Computed values

the reaction CHC(O)O* + O* → CC(O)O* + OH* on Mo(321)
functional: harmonic transition-state theory on optB88-vdW//rev-vdW-DF2
remark: the same calculation in rev-vdW-DF2 missed its lab check on barriers
log10 k_fwd (s⁻¹ per site, unit coverages) at 200 °C: 1.4
log10 k_fwd (s⁻¹ per site, unit coverages) at 300 °C: 3.5
log10 k_fwd (s⁻¹ per site, unit coverages) at 400 °C: 4.9
300 °C reverse rate constant per site at unit coverages, log10(k/s⁻¹): 5.0

AlCl(a) → Al(a) + Cl(a) dissociation step on the Ru(0001) facet
functional: harmonic transition-state theory on r2SCAN+rVV10//rev-vdW-DF2
remark: the same calculation in rev-vdW-DF2 missed its lab check on barriers
log₁₀ of the forward rate constant kf (s⁻¹) at 200 °C: 5.9
log₁₀ of the forward rate constant kf (s⁻¹) at 300 °C: 7.0
log₁₀ of the forward rate constant kf (s⁻¹) at 400 °C: 7.7
300 °C reverse rate constant per site at unit coverages, log10(k/s⁻¹): 8.6
log10 of the probability of reaction per surface impingement from the gas at 300 °C: 0.0

CHCCHCHC* dissociation into CCHCHC* and CH* on Rh(111)
functional: harmonic transition-state theory on r2SCAN+rVV10//rev-vdW-DF2
remark: the same calculation in rev-vdW-DF2 missed its lab check on barriers; the slab's lower magnetic state isn't used
log₁₀ of the forward rate constant kf (s⁻¹) at 200 °C: 4.5
log₁₀ of the forward rate constant kf (s⁻¹) at 300 °C: 5.9
log₁₀ of the forward rate constant kf (s⁻¹) at 400 °C: 6.9
300 °C reverse rate constant per site at unit coverages, log10(k/s⁻¹): 0.6

reaction Ir(hfac)* + O* → Ir(CF3C(O)CC(CF3)O)* + OH* on Ir(211), hfac: hexafluoroacetylacetonate
functional: harmonic transition-state theory on RPBE//rev-vdW-DF2
log10 k_fwd (s⁻¹ per site, unit coverages) at 200 °C: 0.5
log10 k_fwd (s⁻¹ per site, unit coverages) at 300 °C: 2.8
log10 k_fwd (s⁻¹ per site, unit coverages) at 400 °C: 4.4
300 °C reverse rate constant per site at unit coverages, log10(k/s⁻¹): 2.0